Computed values

[PBEsol+DMFT] GaCuRhTa(1 1 0) (F-43m, cubic), 4.3 Å slab: largest local d moment surviving at long times in the paramagnet = 0.073 μ_B, largest instantaneous d-electron local moment = 1.239 μ_B, quasiparticle mass renormalisation = 1.033
[PBEsol+DMFT] L12 AlNi3, lithium-on-aluminum substitution, sublattice concentration 1/8: largest local d moment surviving at long times in the paramagnet = 0.179 μ_B, largest instantaneous d-electron local moment = 1.002 μ_B
[PBEsol+DMFT] GaCoRuZr (F-43m, cubic), manganese-on-cobalt substitution, 25% Mn doping: largest local d moment surviving at long times in the paramagnet = 2.672 μ_B, largest instantaneous d-electron local moment = 3.042 μ_B
[PBEsol+DMFT] PdCuF6 (R-3): largest local d moment surviving at long times in the paramagnet = 0.932 μ_B, largest instantaneous d-electron local moment = 0.981 μ_B
[PBEsol+DMFT] Zn6CuMn (P4/mmm, tetragonal): largest local d moment surviving at long times in the paramagnet = 2.793 μ_B, largest instantaneous d-electron local moment = 3.050 μ_B
[PBEsol+DMFT] IrRh3 (Pm-3m), (111) surface, 4.4 Å film: largest local d moment surviving at long times in the paramagnet = 0.198 μ_B, largest instantaneous d-electron local moment = 1.328 μ_B, quasiparticle mass renormalisation = 1.229
[PBEsol+DMFT] Ga8Co4RuFe (P4/mmm, tetragonal): largest local d moment surviving at long times in the paramagnet = 0.433 μ_B, largest instantaneous d-electron local moment = 1.771 μ_B, quasiparticle mass renormalisation = 1.490
[PBEsol+DMFT] Rh6In3B2Sn2 (P-62m): largest local d moment surviving at long times in the paramagnet = 0.048 μ_B, largest instantaneous d-electron local moment = 1.192 μ_B